Simulation summary

Within PBEsol, the (11-20) facet of rhombohedral KYF4 (potassium yttrium tetrafluoride) (R-3m) (10.1-Å-thick slab) is found to have an electron affinity of 1.1 eV. A neutral interstitial O atom (O_i) in monoclinic ordered BiSbSe1.5Te1.5 (Cm) (vs. pure elements, 30 atoms/cell) was studied in PBE+D3 (remark: doubtful: it includes the strain energy of another functional's geometry), where its defect formation energy equals -0.3 eV. rhombohedral Si2CGe (R3m) was studied in optB86b-vdW (remark: doubtful: it includes the strain energy of another functional's geometry), where its energy of formation equals 0.4 eV/atom. Within SevenNet-0 (machine-learned potential), rhombohedral PbCdSSe (R3m) is found to have a lowest optical phonon at the zone centre (negative if imaginary) of 30.22 cm⁻¹. The (0001) surface of beta-Si3N4 (P63/m) (7.3 Å film) was studied in PBEsol, where its ionization energy equals 5.8 eV. Within LDA, the (110) facet of tetragonal WGeSi (I4mm) (11.5-Å-thick slab) (remark: doubtful: it includes the strain energy of another functional's geometry) is found to have a surface energy of 2.4 J/m2. The (11-20) facet of rhombohedral ordered ZnSe0.2Te0.8 (R3m) (6.4-Å-thick slab) was studied in WC, where its ionization energy equals 5.4 eV. Within r²SCAN, the (110) surface of TiTaNb2C4 (P4mm) (11.1 Å film) is found to have a surface energy of 1.7 J/m2. Experiment gives Ga2O3 (R-3c) a = 4.979, c = 13.429 Å (α (corundum type), 297 K, X-ray diffraction) and a density of 6.4762 g/cm³ (α (corundum type), 297 K, X-ray density). corundum-type gallium(III) oxide was studied in PBE, where its lattice constant a equals 5.066 Å, its lattice constant c equals 13.64 Å, its density equals 6.160 g/cm³, its mean distance to the nearest neighbour equals 1.955 Å and its shortest distance between two atoms equals 1.955 Å. Within PBE, AlCu (R-3m) is found to have a lattice constant a of 2.783 Å and a lattice constant c of 12.34 Å. The (010) facet of orthorhombic CsI3 (cesium triiodide) (Pnma) (10.2-Å-thick slab) was studied in SCAN, where its electron affinity equals 3.8 eV. TeSe2 (P1) was studied in PBE (remark: doubtful: it relaxed to a cell whose proportions differ from the given one's by over 8%), where its volume equals 30 Å³/atom. Within LAK, orthorhombic Hf3VSi4Ge4 (C222) (remark: doubtful: it includes the strain energy of another functional's geometry) is found to have an energy of mixing from VSiGe and HfSiGe in the F222 structure of 29.17 meV/atom. The (11-20) facet of rhombohedral ordered AlAs0.5Sb0.5 (R3m) (8.5-Å-thick slab) was studied in PBE, where its ionization energy equals 5.1 eV. Within r2SCAN+D3(BJ)-ATM, a two-dimensional crystal of monoclinic NbSnS4 (P2/m) (2-layer) is found to have a work function of 5.8 eV. tetragonal ordered ZnSe0.5Te0.5 (P-4m2) was studied in PBEsol, where its lattice constant a equals 4.147 Å and its lattice constant c equals 5.843 Å.